Compound; Symmetry; System; Method; Remark; Result
O interstitial in low-density amorphous InGaZnO4 (5.24 g/cm³); -; at a site where it rests at charge 0 as a peroxide ion, with O bonded to Ga at 1.91 Å, Ga at 1.95 Å, and O bonded to In at 2.17 Å, Fermi level at the conduction band minimum, against ½O2; DD-PBE0; "a learned potential made the glass; not checked against measurements, and a related check on crystals missed; a single hole may be bound too weakly; one site in one model; a lower form of another sort isn't counted"; formation energy in charge state -1 0.02 eV
reaction of HF with Si(OH)2(SiH3)2 in water to give SiF(OH)2(SiH3) and SiH4; -; undissociated species, c = 1 mol/L, pure H2O as implicit solvent only; DLPNO-CCSD(T)/CBS//B3LYP-D4 plus ωB97M-V/SMD solvation; "checked against only a few measurements; the continuum hydrates HF too weakly"; reaction free energy at 25 °C -158.3 kJ/mol
transition state in the aqueous oxidation of the Ge-H bond of GeH(GeH3)2-H (a cluster model of germanium) by H2O2; -; "4 further explicit waters, etchant at 1 mol/L, one-step oxidation; at this point: Ge-O forms, H-O forms, Ge-H breaks, O-O breaks and 3 H transfers"; ωB97M-V/SMD//B3LYP-D4; probably too high, as this functional overestimates saddles with a long O-O bond; "Ge-H Wiberg bond order (bond to the leaving group) 0.63; intrinsic atomic orbital partial charge on the central germanium atom 0.20 e; IAO partial charge of the leaving hydrogen atom 0.04 e; Wiberg bond index (WBI) for the incipient Ge–O bond 0.12"
bare RuAl (110) substrate; -; "In atom (in ClIn; bonded to Cl, and to 2 Ru of the surface) of reacted InCl3 (split into ClIn (on Ru) and 2 × Cl (on Al and Ru)), 1.00 nm⁻² coverage"; PBEsol ΔSCF on r2SCAN+rVV10 geometries; "its lab check passed, but had no case like this; its calibration, in a metal, may not carry over; other products may be lower"; In 3d5/2 core-electron binding energy (CEBE) from EF on a scale anchored to one measured line 443.85 eV
an extra Cu atom in amorphous SiO2 of ordinary density, built by bond switching; -; Fermi level at mid-gap; PBEsol on r2SCAN geometries; "not checked against measurements; the glass is a bond-switching model"; preferred charge state 1 e
amorphous In-Ga-Zn-O (In:Ga:Zn = 2:1:1); -; "In atom (neighbours O at 2.14, 2.19, 2.20, 2.22, 2.31 and 2.34 Å; nearest metal In at 3.30 Å; 4.3 Å from the defect) at an O vacancy (charge +1; the missing O was bonded to 3 In and 1 Zn; nearest metals In at 1.9 Å, Zn at 2.2 Å, In at 2.3 Å, In at 2.4 Å and Ga at 3.3 Å)"; HSE06 on r2SCAN geometries; "not checked against measurements; a learned potential made the glass; this method's Ga and In couplings were 30 to 70% too small in two measured radicals; the isotropic part lacks core polarization; this form is never the stable one in HSE06"; "isotropic hyperfine constant A_iso of ¹¹⁵In 83.0 MHz; ¹¹⁵In A-tensor principal value (smallest by absolute value) 80.0 MHz; ¹¹⁵In HFCC (intermediate-magnitude principal component) 80.0 MHz; principal value of A(¹¹⁵In) with the largest magnitude 90.0 MHz"
gas-phase dissociative ionization e⁻ + InMe(hfac) → In(hfac) + CH3⁺ + 2 e⁻; -; hfac: hexafluoroacetylacetonato; r2SCAN-D4//ωB97X-D3(BJ); not checked against measurements; 0 K thermochemical limit for the reaction 10.81 eV
V_O–H complex near the a-Al2O3/a-In3GaZn2O8 interface; -; 0.4 angstroms inside the In3GaZn2O8 (amorphous) from interface 1; TASK; "one site in one model; shallow levels aren't counted; the passivant doesn't stay bonded at the defect; its depth differs with its charge"; "stable charge state q at EF = EV (amorphous In3GaZn2O8) 3 e; equilibrium charge state at EF = EC in a-In3GaZn2O8 1 e"
ε-Cu3Sn; Pmmn, No. 59; relaxed using the r2SCAN functional, a the shortest axis and b the longest; r2SCAN + Boltzmann transport with a constant mean free path; this method missed its lab check; "initial slope dρ_H/dB of the ordinary Hall resistivity for B ∥ a at 295 K (negative if electron-like) 1.04 ×10⁻¹⁰ m³/C; ordinary low-field Hall coefficient RH for B ∥ b at 295 K (negative for electrons) 1.14 ×10⁻¹⁰ m³/C; initial slope dρ_H/dB of the ordinary Hall resistivity at 295 K for B ∥ c (negative if electron-like) 1.66 ×10⁻¹⁰ m³/C; direction-averaged ordinary low-field Hall coefficient RH at 295 K (negative for electrons) 1.28 ×10⁻¹⁰ m³/C"
substitutional Al on the Hf site with a paired O vacancy at the 180° domain boundary on the (100) plane in polar Pca2₁ HfO2; -; with the tetragonal pattern reversed and the polar layers in register, charge +1, defect at (0, 0, 0) and (-0.25, -0.25, 0.25) of the non-polar parent's cell, 3-fold O site, one defect per 51 Å² of wall, wall moving with oxygen crossing the cation plane; r2SCAN+rVV10; not checked against measurements; total barrier to moving the same area of domain wall with no defect present 0.097 eV
aqueous conversion of [Zn(NO3)(H2O)5]⁺ (octahedral, singlet, ligand bound by 1 O) to [Zn(NO3)(H2O)4]⁺ (trigonal bipyramidal, singlet, ligand bound by 1 O); -; "balanced by liquid water; ligand, in any protonation state: nitrate"; r2SCAN-D4/SMD//B3LYP-D4 with no outer waters; not checked against measurements; standard-state Gibbs free energy change (25 °C) 13.0 kJ/mol
bare Mo(110); -; "reaction Mo(PhEt)2 → Mo(PhEt)* + PhEt* (Mo(PhEt)2 = bis(ethylbenzene)molybdenum) at a full inhibitor layer of butylphosphonic acid (bound by BuPO3H2 → PC4H10O3* + ½ H2; 5.9 per nm²), less one molecule per cell,, 1.54 nm² cell, gas at 10 Pa"; transition-state theory on rev-vdW-DF2//r2SCAN+rVV10; "not checked against measurements; a structure isn't fully relaxed; a surface atom is drawn up, over an unknown barrier; from a constrained structure, not a true saddle; its electronic state is in doubt; the final products' energy is unknown; the inhibitors move aside, over an unknown barrier; the reference layer relaxed to a lower form; with estimated vibrations"; "log10 of the net rate per site in s⁻¹ at 150 °C, for this reaction in the absence of competing ones -101.6; log10 of the net rate per site in s⁻¹ at 250 °C, for this reaction in the absence of competing ones -82.4; log10 of the net rate per site in s⁻¹ at 350 °C, for this reaction in the absence of competing ones -69.3"
SiCl3N(CH3)2 adsorbed on Si-terminated IrSi(011) (axes b < a < c); -; -; detailed balance with unit sticking on optB88-vdW//rev-vdW-DF2; the same calculation in rev-vdW-DF2 missed its lab check on binding energies; "common logarithm of the desorption rate coefficient k_des in s⁻¹ at 200 °C 7.4; common logarithm of the desorption rate coefficient k_des in s⁻¹ at 300 °C 9.3; common logarithm of the desorption rate coefficient k_des in s⁻¹ at 400 °C 10.6"
F_O in amorphous In-Ga-Zn-O (In:Ga:Zn = 2:2:1); -; charge -1, as a fluoride ion, with two electrons trapped near it, with F bonded to Ga at 1.90 Å, Ga at 2.03 Å, In at 2.47 Å; r2SCAN; "a learned potential made the glass; in a larger cell the conduction band may take its electrons"; "highest harmonic vibrational frequency of the defect atoms (host fixed) 452 1/cm; net atomic charge of that F from Bader analysis -0.81 e"
a free-standing (001) film of 2 cation layers cut from monoclinic (P21/c) HfO2; -; with 2 × (O replaced by 2 F) on each face per 26 Å² cell; r2SCAN+rVV10; not checked against measurements; effective co-ordination number of cation layer 1, counting inwards from each face and averaging the two 6.6
hydroxylated α-Al2O3(0001), with 15.3 bridging OH per nm²; -; "surface O atom (bonded to H and 2 Al, and to Zr of the adsorbate; 0.1 Å above the adsorbate-free surface's top heavy atom) beside the adsorbed product of the step O-H* + O-ZrCl3* → (O)2ZrCl2* + HCl (earlier: ZrCl4 binds at O-H and loses Cl as HCl), coverage 0.73 per nm²"; r2SCAN on r2SCAN+rVV10 geometries; the product may have lower forms; "net Bader charge of the oxygen atom in the ground state -1.47 e; atoms-in-molecules (AIM) charge on O with the core vacancy present and its charge counted -0.92 e"
H-terminated 4H-SiC(0001) (one H per surface Si atom); -; "etch step (*C)SiH3 + H(g) → *C• + SiH4(g) (H• breaking the last Si-C back bond, from the Si side; once the site has reacted with 2 H2), 0.98 nm² slab model"; transition-state theory on HSE06-D3(BJ)//r2SCAN+rVV10; "this method missed its lab check on barriers; a lower path may exist; on the hexagonally stacked one of this polytype's two terraces; other bonds change too; semilocal DFT tends to lower or remove radicals' barriers"; "log10 of the rate of passage through the TS in s⁻¹ per free site from the gas-phase reactant at 1 Torr and 25 °C 1.4; log10 of the rate of passage through the TS in s⁻¹ per free site from the gas-phase reactant at 1 Torr and 250 °C 3.2; log10 of the rate of passage through the TS in s⁻¹ per free site from the gas-phase reactant at 1 Torr and 600 °C 4.1"
gaseous SiH3F; -; at 10 Pa with 100 Pa N2 as the bath gas; unimolecular rate theory on r2SCAN-D4//PBE0-D3(BJ); the same calculation in ωB97M-V missed its lab check on main-group rates; "log10 of the summed rate of all one-step unimolecular decomposition pathways in s⁻¹ at 100 °C -23.4; log10 of the summed rate of all one-step unimolecular decomposition pathways in s⁻¹ at 200 °C -15.8; log10 of the summed rate of all one-step unimolecular decomposition pathways in s⁻¹ at 300 °C -10.9; log10 of the summed rate of all one-step unimolecular decomposition pathways in s⁻¹ at 400 °C -7.6; thermal decomposition temperature, defined by k = 0.01 s⁻¹ for total one-step unimolecular decomposition 680 °C"
the reaction CH2C* → CHC* + H* on Ru(10-11); -; -; rev-vdW-DF2; -; "C-H bond length in the transition state (breaking bond) 1.52 Å; ν‡ (magnitude of the imaginary frequency, fixed slab) 842 1/cm; net QTAIM charge on the adsorbate in the transition state -0.71 e; zero-point vibrational energy correction to the forward reaction barrier -0.15 eV"
S in place of one Co atom in the top plane of the ferromagnetic Co(0001) surface; -; -; r2SCAN+rVV10 on rescaled rev-vdW-DF2 geometries; the same calculation in rev-vdW-DF2 missed its lab check on pure metals; "substitution energy with S referenced to gas-phase H2S minus H2 and Co to ferromagnetic bulk Co -1.27 eV; segregation energy relative to the equivalent site 4.0 Å below the surface (negative if this site is favored) -1.97 eV"
beta-trisilicon tetranitride; -; Cd(Si); HSE06; -; "shortest Cd–N bond length, q = -1 2.04 Å; displacement of Cd from the lattice site in charge state -1 0.15 Å; shortest Cd–N bond length, q = -2 2.06 Å; displacement of Cd from the lattice site in charge state -2 0.11 Å"
gaseous ReO2Cl⁻; -; doublet, anion of: chlorodioxorhenium; ωB97X-D3(BJ); -; "net atomic charge of rhenium in the Hirshfeld scheme 0.18 e; partial charge per O atom (Hirshfeld) -0.43 e; net atomic charge of chlorine in the Hirshfeld scheme -0.32 e; Hirshfeld spin density on Re 0.82; Hirshfeld spin on each O 0.04; Hirshfeld spin density on Cl 0.10"
[TiO(H3SiO4)(OH)2]⁻ anion in water; -; "tetrahedral, singlet, ligand bound by 1 O, protonated at O ×3; ligand, in any protonation state: silicate"; B3LYP-D4/C-PCM with no outer waters; -; "O–H bond length for the most positively charged H 0.969 Å; zero-point energy 197.7 kJ/mol; ligancy of Ti 4"
gas-phase reaction BH2(OEt) → BH(OEt) + H; -; -; CCSD(T)//PBE0-D3(BJ); not checked against measurements; bond strength as the dissociation enthalpy at T = 298 K 435.0 kJ/mol